Computed values

We ran HSE06, as a correction to r2SCAN+rVV10 on ZnBa₃O₄(010) surface in Pnma, No. 62 (remark: from the mean of two faces 0.9 eV apart; about 0.4 eV less on a face of like energy) and found that its HSE06 E_vac − E_VBM at the most stable surface is 3.81 eV and its electron affinity (EA) from the HSE06 hybrid functional is -0.61 eV.
When ZrNiZn4 in Pmma is calculated with r2SCAN, the density is 7.68 g/cc, the energy relative to the most stable decomposition products is 25 meV/atom, the cohesion energy is 2.99 eV per atom and the DOS at the Fermi level is 0.47 per eV per atom.
When BiSn in Fm-3m, No. 225 is calculated with r2SCAN, the calculated band gap is 0.00 eV.
We ran r2SCAN with spin-orbit coupling on Al₄InSb₅ in Imm2, No. 44 and found that its spin splitting at the bottom of the conduction band with the r2SCAN meta-GGA is 5 meV and its r2SCAN VBM valley splitting is 0.000 meV.
We ran the study of doping limits (r2SCAN+rVV10, against HSE06's band edges) on Ge₂TeSe in R3m, No. 160 and found that its E_CBM − E_pin for n-type doping is 0.58 eV and its p-type doping limit relative to the valence band maximum is -0.48 eV.
When GaHf₂N in P6₃/mmc, No. 194 is calculated with r2SCAN, the volume per atom is 15.4 Å3/atom.
When the (21-30) surface of LaPd3Pt2 in P6/mmm is calculated with r2SCAN, the E_vac − EF is 4.01 eV.
We ran r2SCAN on SnTiO₄(100) surface in Cmmm, No. 65 and found that its surface energy is 1.32 J/m².
When TiSc₁₆Ca₇Se₃₂(11-1) surface in C2/m, No. 12 is calculated with r2SCAN (remark: perhaps lowered by a distortion), the surface energy is 0.62 J/m².
We ran r2SCAN on Co₄Mn₄GeSi₃ in Pm, No. 6 and found that its G is 85 GPa and its tensile modulus is 219 GPa.
We ran r2SCAN+rVV10 on Ac5GeTe4 in I4/m and found that its G is 27 GPa and its tensile modulus is 70 GPa.
When kesterite SnHgCu₂S₄ is calculated with r2SCAN+rVV10, the compression modulus is 75 GPa.
When calcite-type GaBO₃(10-14) surface is calculated with r2SCAN+rVV10, the surface energy is 1.10 J/m².
We ran HSE06 on Cu₂Y₃CsTe₆ in C2/m, No. 12 and found that its calculated minimum direct band gap is 1.38 eV, its calculated Eg (with SOC) is 0.93 eV, its density is 5.38 g/cc and its energy relative to the most stable decomposition products is 0 meV/atom.
We ran r2SCAN on the (221) surface of Tb3AlC in Pm-3m and found that its surface energy is 1.40 J/m².
When the (11-20) surface of Fe3Co3Si2 in R3m is calculated with RPBE, the RPBE E_ads(N₂, molecular) is -0.36 eV.
When Zr₃FeBa₂F₂₀ in P1, No. 1 is calculated with r2SCAN, the volume per atom is 16.2 Å3/atom.
We ran r2SCAN on Fe₂ThGe₂ in I4/mmm, No. 139 and found that its density is 9.21 g/cc, its energy relative to the most stable decomposition products is -7 meV/atom, its cohesion energy is 5.03 eV per atom and its DOS at the Fermi level is 0.36 per eV per atom.
When BiSnLa in Cmcm, No. 63 is calculated with RPBE (remark: −0.09 eV on another face), the H adsorption energy (RPBE) is -0.36 eV.
When pyrochlore Y2Ti2O7 in Fd-3m (gap: HSE06, wavelength: 589, thickness: 500) is calculated with r2SCAN with independent particles and HSE06's gap, the difference in optical absorption threshold between polarizations is 0.00 eV, the absorption coefficient at 589 nm is 0.00 per μm, the photovoltaic efficiency limit for an absorber thickness of 500 nm is 0.0 %, the ion-clamped dielectric constant within the independent-particle approximation (IPA) is 4.75 and the Abbe number (νd) is 24.4.
When cubic perovskite ZrPbO₃ is calculated with HSE06 with spin-orbit coupling where it matters, over all directions, the conduction-band effective mass is 0.32 m₀.
We ran r2SCAN+rVV10 on BPS₄ in I222, No. 23 and found that its enthalpy of formation is -0.35 eV per atom.
We ran r2SCAN+rVV10, with faces that a learned potential relaxed and DFT didn't on PdMgCe in P-62m, No. 189 and found that its formation energy of a 5 nm nanoparticle from MLIP-relaxed slabs (no DFT relaxation) is -0.354 eV per atom.
When Al₇Co₂Fe₂ in I4/mmm, No. 139 is calculated with r2SCAN, the volume per atom is 12.3 Å3/atom.
When BiAgNa in P-6m2, No. 187 is calculated with r2SCAN+rVV10, harmonic, the lowest optical phonon frequency ω_opt(Γ) in r2SCAN (< 0 if imaginary) is 51 cm-1, the highest optical phonon frequency at the Gamma point calculated with r2SCAN without LO/TO splitting is 149 cm-1, the r2SCAN frequency of the softest cell-doubling mode (imaginary shown as negative) is -17 cm-1, the most negative vibrational frequency with the r2SCAN meta-GGA (0 if all frequencies are real) is -17 cm-1 and the highest lattice vibrational frequency from the r2SCAN meta-GGA is 179 cm-1.
When MnNiHo₂O₆ in P2₁/c, No. 14 is calculated with r2SCAN+U, the enthalpy of formation is -2.91 eV per atom.
We ran r2SCAN on interstitial B (Bᵢ) in Ta₃B₂ in P4/mbm, No. 127 and found that its B–host binding energy for a single guest atom is -2.59 eV, its relaxation volume Ω_rel of an interstitial boron atom is 10.0 Å3 and its change in the cell's net magnetic moment due to a single boron interstitial is 0.00 μ_B.
When BiAsO₄ in I4₁/amd, No. 141 is calculated with r2SCAN, the enthalpy of formation is -1.41 eV per atom. In the lab, BiAsO4 (phase not stated) shows a formation enthalpy of -795.21 kJ/mol (298.15 K).
We ran r2SCAN+rVV10 on AgTmTe₂(10-11) surface in P-3m1, No. 164 and found that its surface energy is 0.48 J/m².
We ran r2SCAN+U on MgMnSi2O6 in C2/c and found that its compression modulus is 105 GPa.
When Cu2HgSiTe4 in I-4 is calculated with r2SCAN+rVV10, the volume per atom is 27.6 Å3/atom.
When As₂Te₂Se in R-3m, No. 166 is calculated with r2SCAN+rVV10, the volume per atom is 26.7 Å3/atom.